Simulation summary

According to PBEsol with the coupling to phonons, Mg1 Ni1 Pd1 Sn1 [No. 216] has a linear specific heat coefficient of 5.74 mJ/(mol K²). At the r2SCAN level, Ti2NbS6 [P-3m1] shows a volume of 20.2 Å³ per atom. At the r²SCAN+rVV10 level, C1 La1 Nb2 Si2 [No. 123] shows a volume of 17.7 Å³ per atom. According to r2SCAN, Y3TcRu2 [P-3m1] has a density of 7.93 g cm⁻³, a formation energy ΔE_cp relative to the most competing phases of 220 meV per atom, a cohesive energy E_c of 5.28 eV atom⁻¹ and a DOS at E_F of 1.13 per eV per atom. At the PBEsol level, Nb1 Os1 Sn1 [No. 216] shows a thermal pressure coefficient at 300 K (PBEsol) of 3.76 MPa/K and an absolute value of the mean linear thermal expansion coefficient at 300 K (PBEsol) of 6.9 ppm/°C. According to HSE06, K2Mg3SiAs4 [C222] has a calculated electronic band gap of 1.59 eV. At the r²SCAN+rVV10 level, Al1 Cl6 Sb1 [No. 173] shows a volume of 28.3 Å³ per atom. According to r2SCAN, CaGeN2 [I-42d] has a maximum thickness-extensional electromechanical coupling k_t² of 9.6 %, a maximum longitudinal piezoelectric coefficient d_33 of 46.6 pC/N, a maximum longitudinal piezoelectric constant e_33 of 1.72 C/m², a max. clamped-film piezoelectric constant e31,f of 4.25 C/m², a maximum longitudinal piezoelectric voltage coefficient of 180.8 mV m/N and a max. harvester FoM e31,f²/ε of 96.7 GPa.